DFT results

SevenNet-l3i5 (machine-learned potential) gives orthorhombic intermetallic TiNi5 [Cmmm, orthorhombic] a bulk modulus of 184 GPa.
PBEsol gives Ga4BNP4 [Cm] a bulk modulus of 106 GPa.
MACE-MPA-0 (machine-learned potential) gives La3NiIn3Ge2 [P-62m] a bulk modulus of 62 GPa.
MACE-MPA-0 (machine-learned potential) gives cubic ordered Mn3Si0.75Ge0.25 [Pm-3m, cubic] a bulk modulus of 149 GPa.
PET-OMat-S (machine-learned potential) predicts that InGaWO6 [P-421m] has a bulk modulus of 177 GPa.
MACE-MPA-0 (machine-learned potential) predicts that GaAl2NP2 [Imm2] has a bulk modulus of 103 GPa.
PBEsol gives tetragonal intermetallic TiMo2Al2 [P4/mbm, tetragonal] a bulk modulus of 177 GPa.
MACE-MPA-0 (machine-learned potential) gives monoclinic ordered In0.375Ga0.125Al0.5Sb0.125As0.875 [Pm, monoclinic] a bulk modulus of 58 GPa.
PBEsol gives orthorhombic intermetallic TaNb2MoW12 [Fmmm, orthorhombic] a bulk modulus of 295 GPa.
MACE-MPA-0 (machine-learned potential) predicts that hexagonal intermetallic ScPtNiGa [P6_3mc, hexagonal] has a bulk modulus of 126 GPa.
PBEsol gives tetragonal strontium calcium germanide (SrCaGe) [P4/nmm, tetragonal] a bulk modulus of 33 GPa.
SevenNet-l3i5 (machine-learned potential) predicts that orthorhombic intermetallic Zr2Zn3Al2Sn [F222, orthorhombic] has a bulk modulus of 93 GPa.
r2SCAN gives trigonal diniobium carbide [P-3m1, trigonal] a bulk modulus of 234 GPa.
PBEsol gives TiMn2O6 [P-31m] (remark: not the ground state) a bulk modulus of 242 GPa.
PET-OMat-S (machine-learned potential) predicts that hexagonal hafnium manganese oxide (HfMn5O6) [P-6, hexagonal] (remark: not the ground state) has a bulk modulus of 122 GPa.
PBEsol gives hexagonal intermetallic Zr3Ir2PdAl3 [P-62m, hexagonal] a bulk modulus of 167 GPa.
MACE-MPA-0 (machine-learned potential) gives monoclinic vanadium boride (VB3) [C2/m, monoclinic] a bulk modulus of 299 GPa.
r2SCAN gives Y8Si3Ge5O28 [P1] (remark: doubtful: the cell isn't fully relaxed) a bulk modulus of 150 GPa.
PET-MAD-S 1.6 (machine-learned potential) gives HfNb2Mo [P4/mmm] a bulk modulus of 132 GPa.
PET-MAD-S 1.6 (machine-learned potential) predicts that tetragonal strontium palladium gold silicide (SrPdAuSi2) [I-4m2, tetragonal] has a bulk modulus of 90 GPa.
PET-MAD-S 1.6+D3(BJ) (machine-learned potential) gives monoclinic Mg4NbSbAs6 [Cm, monoclinic] a bulk modulus of 52 GPa.
PET-MAD-S 1.6 (machine-learned potential) predicts that cubic silver tetracyanoborate [P-43m, cubic] has a bulk modulus of 42 GPa.
PET-OMat-S (machine-learned potential) gives orthorhombic intermetallic Ir5RhPt2Al8 [Fmmm, orthorhombic] a bulk modulus of 209 GPa.
PET-OMat-S (machine-learned potential) gives Sc2Pd2Sn [P4/mbm] a bulk modulus of 98 GPa.
PBEsol predicts that tetragonal intermetallic Pt4Au5 [I4/mmm, tetragonal] has a bulk modulus of 218 GPa.
PBEsol gives orthorhombic intermetallic Rh3Ni [Pmmm, orthorhombic] a bulk modulus of 279 GPa.
PET-MAD-S 1.6 (machine-learned potential) gives monoclinic SnPb4Se5S [C2/m, monoclinic] a bulk modulus of 34 GPa.
r2SCAN gives CsTiTeSe [Cc] a bulk modulus of 13 GPa.
HSE06 gives triclinic ordered LaAl0.25Ga0.75O3 [P-1, triclinic] a bulk modulus of 180 GPa.
PET-OMat-S (machine-learned potential) gives tetragonal intermetallic FeCoPd2 [I4/mmm, tetragonal] a bulk modulus of 149 GPa.
PET-OMAD-S+D3(BJ) (machine-learned potential) predicts that monoclinic Sn4PtS5Se5 [Cm, monoclinic] has a bulk modulus of 47 GPa.
PBEsol gives cubic intermetallic Ba2ZnSn [Fm-3m, cubic] a bulk modulus of 28 GPa.